Task: estimate the PBEsol ΔSCF on r2SCAN+rVV10 geometries result for a surface Ru atom (bonded to 6 Al and 4 Ru, and to C and Ru of the adsorbate; 0.1 Å above the adsorbate-free surface's top heavy atom) beside reacted RuCp2 (split into C10H9Ru (on Al and Ru) and H (on Ru)) on pristine RuAl(110) (surface coverage 1.00 nm⁻²) (remark: its lab check passed, but had no case like this; other products may be lower).
Answer: Ru 3d5/2 binding energy shift relative to the substrate peak 0.14 eV